Simulation summary

Q: What does SevenNet-0 (machine-learned potential) give for the Cd(Zn) defect in Cu2ZnO4 (space group I41/amd) (1 of 4 replaced) (remark: not the ground state)?
A: The substitution energy is 0.88 eV.

Task: estimate the DFT (r2SCAN) result for PdGeS (space group Pca21).
Answer: lattice constant a 5.909 Å, lattice parameter b 5.968 Å and lattice parameter c 5.872 Å